First-principles data

PBEsol predicts that TiZr₅C₆ (space group #12) has an E_form of -0.9 eV atom⁻¹.

r2SCAN predicts that Ni₅AlAs (space group #123) has an E_form of -0.4 eV atom⁻¹.

vdW-DF-C09 predicts that Pb2GeHgTe4 (space group Cmmm) (remark: doubtful: it includes the strain energy of another functional's geometry) has an E_form of -0.2 eV atom⁻¹.

BLYP predicts that Zr₃In (space group #194) (remark: doubtful: it includes the strain energy of another functional's geometry) has an E_form of -0.1 eV atom⁻¹.

PBEsol gives Sn₅S₂SeTe₂ (space group #166) an E_form of -0.4 eV atom⁻¹.

PET-OMat-S (machine-learned potential) predicts that V₂RuNi₃ (space group #123) has an E_form of -0.1 eV atom⁻¹.

r²SCAN+SOC gives Au₅Al₃ (space group #65) an E_form of -0.3 eV atom⁻¹.

RPA@r²SCAN predicts that TiV₅Cr₂ (space group #139) has an E_form of 0.0 eV atom⁻¹.

SCAN+rVV10 gives TiFeGe (space group #194) (remark: doubtful: it includes the strain energy of another functional's geometry) an E_form of -0.4 eV atom⁻¹.

HSE06 gives Pt2Te (space group P63/mmc) an E_form of -0.3 eV atom⁻¹.

vdW-DF-C09 gives SrAuAs (space group P63/mmc) an E_form of -0.9 eV atom⁻¹.

r2SCAN predicts that SmNiRuGe2 (space group I-4m2) has an E_form of -0.6 eV atom⁻¹.

PBEsol+D3 gives K2GeBr6 (space group I4/m) an E_form of -1.5 eV atom⁻¹.

HSE06 gives ordered HgSe₀.₇₅S₀.₂₅ (space group #215) (remark: doubtful: it includes the strain energy of another functional's geometry) an E_form of -0.3 eV atom⁻¹.

SG4 predicts that HgCd₂Te₃ (space group #44) has an E_form of -0.3 eV atom⁻¹.

PET-OMat-S (machine-learned potential) gives Fe2AlSe2 (space group I4/mmm) an E_form of 0.0 eV atom⁻¹.

MACE-MPA-0 (machine-learned potential) gives Li₂CdPbO₄ (space group #10) an E_form of -1.4 eV atom⁻¹.

r2SCAN predicts that LiZrRhPb (space group #216) has an E_form of -0.6 eV atom⁻¹.

optB86b-vdW gives TaNiSi₂ (space group #63) (remark: doubtful: it includes the strain energy of another functional's geometry) an E_form of -0.3 eV atom⁻¹.

PBEsol gives KNaSrCaI₆ (space group #146) an E_form of -1.7 eV atom⁻¹.

HSE06 gives CsHAs₂MoO₉ (space group #14) an E_form of -1.5 eV atom⁻¹.

HSE06 gives HfZr₂Ru₄Ge₂Si₂ (space group #71) an E_form of -0.9 eV atom⁻¹.

AM05 predicts that Y₄Hf₃Zr₃O₁₈ (space group #8) (remark: doubtful: it includes the strain energy of another functional's geometry) has an E_form of -3.3 eV atom⁻¹.

PBEsol gives TlBr₂I (space group #194) an E_form of -0.6 eV atom⁻¹.

r2SCAN predicts that Mg₂Cd₃S₄Te (space group #160) has an E_form of -1.0 eV atom⁻¹.

r2SCAN predicts that La₂FeGaC (space group #123) has an E_form of -0.3 eV atom⁻¹.

PET-OMat-S (machine-learned potential) gives ZnV₂S₆ (space group #12) (remark: doubtful: it includes the strain energy of another functional's geometry) an E_form of -0.5 eV atom⁻¹.

PET-MAD-S 1.6 (machine-learned potential) predicts that ordered Bi₂Se₀.₅S₀.₅ (space group #164) (remark: doubtful: it includes the strain energy of another functional's geometry) has an E_form of -0.2 eV atom⁻¹.

PBEsol predicts that Zr₄TiVN₆ (space group #38) has an E_form of -1.7 eV atom⁻¹.

rev-vdW-DF2 gives HfZr3S4Se4 (space group P3m1) an E_form of -1.5 eV atom⁻¹.

WC gives δ-Pd₂Al₃ (remark: doubtful: it includes the strain energy of another functional's geometry) an E_form of -0.8 eV atom⁻¹.

PBEsol gives Y₂Ni₄InSi₃ (space group #115) an E_form of -0.8 eV atom⁻¹.